Computed values

Task: estimate the r²SCAN result for CsAgBr₂ in P4/nmm.
Answer: non-SOC r2SCAN band gap 2.48 eV

Task: estimate the r²SCAN result for magnesium plumbide in Pnma.
Answer: reflectivity (450 nm) 69 %, reflectivity (550 nm) 67 %, reflectivity (633 nm) 63 % and reflectivity (650 nm) 62 %

Q: What does r²SCAN give for LaZnSn in P63/mmc?
A: The d_NN(Zn–Sn) is 2.73 Å, the d_NN(La–Zn) is 3.11 Å and the d_NN(La–Sn) is 3.34 Å.

Q: What does r²SCAN give for Sc₂Ru₃Si in P6₃/mmc?
A: The CIELAB lightness L* is 82, the a* coordinate in CIELAB color space is -1, the CIELAB b* (+ yellow, − blue) is 0.00 and the metric chroma C*_ab is 1.